First-principles data

HSE06+D3(BJ) run on VSn4S5Se5 [P3m1] finished: N(E) within ~0.4 eV of EF = 0.184 states/eV per atom, spin polarisation near the Fermi level = 39.21 %, maximum local spin moment = 1.857 μ_B